{"compound": "MgZn4S5", "space_group": "R3m", "method": "DFT-LDA", "directionally averaged hole effective mass (harmonic mean) [m0]": 0.429}
{"compound": "Sc4In3N7", "space_group": "No. 71", "method": "DFT (PBEsol)", "remark": "doubtful", "directionally averaged hole effective mass (harmonic mean) [m0]": 0.467}
{"compound": "ScAgSe2", "space_group": "No. 113", "method": "DFT-LDA", "directionally averaged hole effective mass (harmonic mean) [m0]": 0.397, "isotropic shear modulus μ (Hill approximation) [GPa]": 34.35, "VRH-averaged elastic modulus E [GPa]": 89.37, "single-crystal elastic constant C11 [GPa]": 112.9, "single-crystal elastic constant C12 [GPa]": 51.07}
{"compound": "PbLu2O4", "space_group": "No. 63", "method": "DFT (PBEsol)", "directionally averaged hole effective mass (harmonic mean) [m0]": 0.933, "frequency of the highest optical mode at Γ in the computed cell [cm⁻¹]": 544.9}
{"compound": "SrGeSSe", "space_group": "P4/mmm", "method": "DFT (PBEsol)", "directionally averaged hole effective mass (harmonic mean) [m0]": 0.112, "isotropic shear modulus μ (Hill approximation) [GPa]": 31.19, "VRH-averaged elastic modulus E [GPa]": 79.06, "single-crystal elastic constant C11 [GPa]": 96.37, "single-crystal elastic constant C12 [GPa]": 48.74}
{"compound": "ordered Mg0.5Hg0.5S", "space_group": "No. 166", "method": "GLLB-SC", "directionally averaged hole effective mass (harmonic mean) [m0]": 1.156}
{"compound": "CsPbO6I", "space_group": "No. 149", "method": "r2SCAN meta-GGA", "remark": "doubtful", "directionally averaged hole effective mass (harmonic mean) [m0]": 4.433}
{"compound": "Hg3Pb2Se5", "space_group": "No. 160", "method": "r2SCAN meta-GGA", "remark": "doubtful: the gap is so narrow that the bands may be inverted", "directionally averaged hole effective mass (harmonic mean) [m0]": 0.136}
{"compound": "Cd5HgS4Se2", "space_group": "No. 5", "method": "BEEF-vdW", "directionally averaged hole effective mass (harmonic mean) [m0]": 0.836, "alloy formation enthalpy from the C2 parent compounds Hg3S2Se and Cd3S2Se [meV atom⁻¹]": 6.426}
{"compound": "Ca3WO6", "space_group": "C2/m", "method": "DFT (PBEsol)", "remark": "doubtful", "directionally averaged hole effective mass (harmonic mean) [m0]": 4.352}
{"compound": "AlGa2PAs2", "space_group": "I-4m2", "method": "SG4", "directionally averaged hole effective mass (harmonic mean) [m0]": 0.171}
{"compound": "SrIn2P2", "space_group": "No. 166", "method": "DFT (PBEsol)", "remark": "doubtful: the gap is so narrow that the bands may be inverted", "directionally averaged hole effective mass (harmonic mean) [m0]": 0.068}
{"compound": "ordered ZnS0.8Te0.2", "space_group": "No. 44", "method": "TASK", "directionally averaged hole effective mass (harmonic mean) [m0]": 0.445}
{"compound": "ordered Sc0.2Al0.8N", "space_group": "No. 119", "method": "DFT-LDA", "remark": "doubtful", "directionally averaged hole effective mass (harmonic mean) [m0]": 1.298}
{"compound": "Rb2SCl6", "space_group": "No. 225", "method": "r2SCAN meta-GGA", "directionally averaged hole effective mass (harmonic mean) [m0]": 2.171}
{"compound": "CsNa2SbSeS3", "space_group": "No. 8", "method": "r2SCAN meta-GGA", "directionally averaged hole effective mass (harmonic mean) [m0]": 2.079, "frequency of the highest optical mode at Γ in the computed cell [cm⁻¹]": 373.1, "alloy formation enthalpy from the I-42m parent compounds CsNa2SbSe4 and CsNa2SbS4 [meV atom⁻¹]": 0.749}